Q: What does PBEsol give for L10 PdZn (P4/mmm) (DFT-r2SCAN optimised crystal structure)?
A: The Sharvin conductance per unit area through the (001) plane is 0.925 ×10¹⁵ S/m², the Sharvin conductance per unit area through the (100) plane is 0.623 ×10¹⁵ S/m², the Sharvin conductance per unit area through the (110) plane is 0.533 ×10¹⁵ S/m², the Sharvin conductance per unit area through the (101) plane is 0.698 ×10¹⁵ S/m² and the Sharvin conductance per unit area through the (111) plane is 0.660 ×10¹⁵ S/m².